According to DFT (r2SCAN), Si_Hf near the o-Hf0.5Zr0.5O2(100)/a-SiO2 interface (distance to interface 1 = 0.1 Å, in a-SiO2, O coordination number 6) (remark: one site in one model; shallow levels aren't counted; includes a wider rearrangement of the stack) has a most stable charge state for EF at the valence band maximum of orthorhombic Hf0.5Zr0.5O2 of 0.00 e and a thermodynamically stable charge state at EF = E_CBM of orthorhombic Hf0.5Zr0.5O2 of -2 e.
According to TASK, V_O + N near the interface of o-Hf0.5Zr0.5O2(100) on amorphous Al2O3 (at a depth of 0.7 Å in amorphous Al2O3 from interface 1) (remark: one site in one model; shallow levels aren't counted; the passivant doesn't stay bonded at the defect; the defect moves or rebonds away from this site; includes a wider rearrangement of the stack; a more oxidized form may be more stable) has a most stable charge state for EF at the valence band maximum of orthorhombic Hf0.5Zr0.5O2 of 5 e and a thermodynamically stable charge state at EF = E_CBM of orthorhombic Hf0.5Zr0.5O2 of -1 e.